Calculated properties

cubic Rb3 Ta1 Te4 (space group No. 217), +2.4% (001) biaxial strain
functional: r²SCAN+rVV10
directionally averaged hole effective mass (harmonic mean): 0.909 m₀

tetragonal Al1 Pd8 (space group No. 139)
functional: EAM (force field)
C44: 63.98 GPa
Poisson's ratio νH in the Hill approximation: 0.378
longitudinal acoustic velocity (polycrystalline average): 4.626 km s⁻¹
isotropic aggregate VS: 2.046 km s⁻¹
ΘD (elastic): 279.4 K

orthorhombic Ni1 Pd1 Zn10 (space group No. 44)
functional: DFT (PBEsol)
density of states within about 0.4 eV of the Fermi energy: 0.283 states/eV per atom

RuAu2O5 (space group I4mm), on the lattice of RuCu2O5
functional: r²SCAN-L
density of states within about 0.2 eV of the Fermi energy: 0.446 states/eV per atom